| formula | space group | system | functional | remark | energy of formation [eV] |
|---|---|---|---|---|---|
| Ta5WCN5 | #6 | neutral v_N (site 1 of 5), 24-atom cell, chemical potentials of the pure elements | DFT (PBEsol) | - | 3.22 |
| MgSnSb | #1 | neutral v_Sn (site 2 of 2), 24-atom cell, chemical potentials of the pure elements | r2SCAN meta-GGA | doubtful | 1.81 |
| IrCuIn4 | Fmmm | neutral Ir vacancy, 24-atom cell, from the pure elements | r2SCAN meta-GGA | - | 1.05 |
| Au2Ag7InSn2 | #156 | neutral N_i, 48-atom cell, chemical potentials of the pure elements | DFT (PBEsol) | - | 1.99 |
| Al2O3 | P63/mmc | neutral Al vacancy (5-fold site), 40-atom cell, Al-rich | r2SCAN+D3(BJ) | - | 12.71 |
| Pb5SnS5Te | Cm | neutral Pb interstitial, 36-atom cell, from the pure elements | r2SCAN+rVV10 | - | 1.07 |
| IrCu8 | #139 | neutral C_i, 27-atom simulation cell, Ir-rich chemical potentials | vdW-DF2 | doubtful: it includes the strain energy of another functional's geometry | 2.12 |
| LaPt4Ge12 | Im-3 | neutral C interstitial, 34-atom cell, from the pure elements | r2SCAN meta-GGA | - | 2.40 |
| TiTaMo4 | #65 | neutral v_Mo (site 2 of 2), 36-atom cell, chemical potentials of the pure elements | PET-OMAD-S (machine-learned potential) | - | 3.49 |
| WFe4Zn | #216 | neutral Fe_Zn, 24-atom cell, chemical potentials of the pure elements | r2SCAN+rVV10 | - | -0.16 |
| Au4Ag7Sb | C2/m | neutral Ag vacancy (site 3 of 4), 36-atom cell, from the pure elements | HSE06 hybrid DFT | doubtful: it includes the strain energy of another functional's geometry | 0.34 |
| TaMoS3Se | #160 | neutral Se_S (site 2 of 3), 24-atom cell, chemical potentials of the pure elements | vdW-DF3-opt1 | doubtful: it includes the strain energy of another functional's geometry | 0.61 |
| Y2Cu3GaGe4 | #115 | neutral Ge_Cu (4-fold site), 30-atom cell, chemical potentials of the pure elements | DFT (PBEsol) | - | 1.91 |
| Pd15CuIn4 | #123 | neutral N_i, 40-atom cell, chemical potentials of the pure elements | PET-OMat-S (machine-learned potential) | - | 1.36 |
| ordered Ga0.125Al0.875As0.5Sb0.5 | #160 | neutral Ga_Al (site 6 of 7), 48-atom cell, chemical potentials of the pure elements | r2SCAN meta-GGA | - | 0.07 |
| ThPtIn | #189 | neutral Th_In, 27-atom cell, chemical potentials of the pure elements | r2SCAN+D3(BJ) | - | 1.65 |
| Pd3CuO6 | #146 | neutral Cu_Pd (site 1 of 3), 40-atom cell, chemical potentials of the pure elements | DFT (PBEsol) | - | -0.43 |
| Mn2Rh3Ge | P-3m1 | neutral Mn-on-Rh antisite (next to 2 Ge and 6 Mn), 36-atom cell, from the pure elements | AM05 | doubtful: it includes the strain energy of another functional's geometry | 0.93 |
| Mo2CrIr5 | #38 | neutral C_i, 32-atom cell, chemical potentials of the pure elements | r2SCAN meta-GGA | - | 1.64 |
| Hf2TaS4Se2 | #156 | neutral Se_Ta, 36-atom cell, chemical potentials of the pure elements | rVV10 | - | 2.94 |
| Y2PbTe4 | P-1 | neutral Te vacancy (4-fold site), 35-atom cell, from the pure elements | MACE-MPA-0+D3(BJ) (machine-learned potential) | - | 2.82 |
| Ag4SnSe5 | #87 | neutral Ag_Sn, 40-atom cell, chemical potentials of the pure elements | HSE06 hybrid DFT | doubtful: it includes the strain energy of another functional's geometry | 1.65 |
| La2NbO5 | #87 | neutral v_O (next to 1 Nb), 32-atom cell, chemical potentials of the pure elements | r2SCAN+D3(BJ) | doubtful | 4.94 |
| BaO6Br2 | #15 | neutral v_O (site 2 of 3), 36-atom cell, chemical potentials of the pure elements | HSE06 hybrid DFT | - | 0.65 |